PBEsol ΔSCF on r2SCAN+rVV10 geometries run on O-covered Ir(111) (0.25 ML, fcc sites, 2×2), surface Ir atom (bonded to 9 Ir, and to Cl of the adsorbate; 1.2 Å below the adsorbate-free surface's top heavy atom; one of 2 alike) beside intact adsorbed ZrCl4, surface concentration Γ = 0.98 nm⁻² (remark: its lab check passed, but had no case like this) finished: Fermi-referenced Ir 4f7/2 XPS binding energy calibrated to a single measured peak = 60.49 eV, ΔEB(Ir 4f7/2) relative to the substrate line = -0.32 eV